| Formula | Case | Theory | Remark | Log10 of the forward rate constant in s⁻¹ (200 °C, per site at unit coverages) | Log10 of the forward rate constant in s⁻¹ (300 °C, per site at unit coverages) | Log10 of the forward rate constant in s⁻¹ (400 °C, per site at unit coverages) |
|---|---|---|---|---|---|---|
| reaction Mo(C6H6)2* + O* → Mo(C6H6)* + cyclo[CH(O)CHCHCHCHCH]* on Mo(110) precovered with 4.6 O per nm² | 1.75 nm² cell | harmonic transition-state theory on optB88-vdW//rev-vdW-DF2 | the same calculation in rev-vdW-DF2 missed its lab check on clean surfaces' barriers; the path may rise further; only an estimate, as no saddle converged; may be too fast, as any rise to the separated fragments isn't counted | -1.6 | 0.7 | 2.4 |